Calculated properties

At the HISS level, the (010) surface plane of arsenopyrite-type FeAsSe (8.7 Å thin film) shows an electron affinity χ of 4.53 eV.
According to mBEEF, a neutral Nb$_{Mo}$ center (site 3 of 3) in Nb$_6$Mo$_5$Pt in C2/m (calculated in a cell of 24 atoms) has a DOS within ~0.4 eV of E$_F$ of 0.598 states/eV per atom.